DFT results

(011) CaCuRhO4 surface (#74), outermost layer half a layer of O, subsurface 2 O by r2SCAN meta-GGA → work function φ 5.11 eV
(110) Co3GaAl2 surface (#123), outermost layer Co3GaAl2, subsurface Co3GaAl2 by r2SCAN meta-GGA → work function φ 4.69 eV
Ni4Ge3Si (P21/m), (001) surface, ending in Ge over Ni, Ni and Si by r2SCAN meta-GGA → work function φ 4.55 eV
(110) HoMgSn surface (#139), outermost layer half a layer of Mg, subsurface HoSn by r2SCAN meta-GGA → work function φ 3.90 eV